Hf₂Zr₃N₄ in #164 by PBEsol → enthalpy of formation -1.77 eV per atom
CuBiTe₃ in #36 by r2SCAN → enthalpy of formation -0.13 eV per atom
CsTaI6 in C2/m by HSE06 → enthalpy of formation -0.92 eV per atom
NbPt₇ in #225 by PET-OMat-S (machine-learned potential) → enthalpy of formation -0.29 eV per atom
YSi₂ in #12 by RPA@r2SCAN → enthalpy of formation -0.54 eV per atom
Hf4GaS8 in F-43m by BLYP → enthalpy of formation -1.53 eV per atom
Rb3AsS4 in I-43m by HSE06 → enthalpy of formation -0.94 eV per atom
SrCaZr2O6 in P4/mmm by WC (remark: doubtful: it includes the strain energy of another functional's geometry) → enthalpy of formation -3.28 eV per atom
BaSrIn₂P₂ in #164 by LDA → enthalpy of formation -0.72 eV per atom
In₅Ga₃As₈ in #12 by LDA (remark: doubtful: it includes the strain energy of another functional's geometry) → enthalpy of formation -0.07 eV per atom
Zn₂SnGeAs₄ in #40 by PET-OMat-S (machine-learned potential) → enthalpy of formation -0.14 eV per atom
C₆H₆Br₂N₂O in #2 by MACE-MPA-0+D3(BJ) (machine-learned potential) (remark: doubtful: it relaxed to a cell whose proportions differ from the given one's by over 8%) → enthalpy of formation -0.30 eV per atom